DFT results

| Crystal | Space group | Case | Method | Result |
|---|---|---|---|---|
| Zr3GeO8 | I-42m | Ge 3d core level, reference: germanium, in space group 227 | r2SCAN | binding energy relative to the valence band maximum 28.55 eV; XPS binding energy shift -0.81 eV; initial-state shift -1.74 eV; relaxation contribution to the binding energy shift 0.93 eV |
| MgB7 | Imma, no. 74 | B 1s level | HSE06 | binding energy relative to the valence band maximum 186.72 eV |
| MnInO3 | P6_3/mmc, no. 194 | In 3d5/2 level | r²SCAN+U | binding energy relative to the valence band maximum 443.87 eV |
| orthorhombic CaTiO3 | Pnma, no. 62 | O 1s level | HSE06 | binding energy relative to the valence band maximum 526.04 eV |
| Ag2SiS3 | P2_1/c, no. 14 | S 2p3/2 level | HSE06 | binding energy relative to the valence band maximum 160.86 eV |
| KBiO3 | Pn-3 | K 2p3/2 core level | HSE06 | binding energy relative to the valence band maximum 289.23 eV |
| CaNi4O8 | R-3m | Ca 2p core level, reference: calcium, in space group 225 | r2SCAN | binding energy relative to the valence band maximum 345.23 eV; XPS binding energy shift -0.97 eV; initial-state shift -3.37 eV; relaxation contribution to the binding energy shift 2.40 eV |
| Ba2ZrTiO6 | Fm-3m | Zr 3d5/2 core level | HSE06 | binding energy relative to the valence band maximum 177.75 eV |
| CaFe2O4-type BaGd2O4 | - | O 1s level | HSE06 | binding energy relative to the valence band maximum 525.89 eV |
| ZnIn4P4S | R3m, no. 160 | In 3d level, reference: indium, in space group 139 | r2SCAN | binding energy relative to the valence band maximum 443.98 eV; XPS binding energy shift 0.08 eV; initial-state shift -0.59 eV; relaxation contribution to the binding energy shift 0.67 eV |
| SrNb2O6 | C2/m | Sr 3d core level, reference: strontium, in space group 225 | r2SCAN | binding energy relative to the valence band maximum 130.51 eV; XPS binding energy shift -3.69 eV; initial-state shift -5.59 eV; relaxation contribution to the binding energy shift 1.90 eV |
| anatase (TiO2) | - | Ti 2p level, reference: titanium, in space group 194 | r2SCAN | binding energy relative to the valence band maximum 455.35 eV; XPS binding energy shift 1.55 eV; initial-state shift -0.19 eV; relaxation contribution to the binding energy shift 1.74 eV |
| La2MoO6 | I-42m, no. 121 | O 1s level, reference: IrO2, in space group 136 | r2SCAN | binding energy relative to the valence band maximum 527.83 eV; XPS binding energy shift -2.17 eV; initial-state shift -3.54 eV; relaxation contribution to the binding energy shift 1.37 eV |
| keatite SiO2 | - | O 1s level, reference: IrO2, in space group 136 | r2SCAN | binding energy relative to the valence band maximum 529.56 eV; XPS binding energy shift -0.44 eV; initial-state shift -3.93 eV; relaxation contribution to the binding energy shift 3.49 eV |
| Cu2CdSiS4 | Pmn2_1, no. 31 | Cd 3d5/2 level | HSE06 | binding energy relative to the valence band maximum 402.44 eV |
| 3R-CuGaO2 | - | Ga 2p level, reference: gallium, in space group 64 | r2SCAN | binding energy relative to the valence band maximum 1117.07 eV; XPS binding energy shift 0.67 eV; initial-state shift -1.25 eV; relaxation contribution to the binding energy shift 1.92 eV |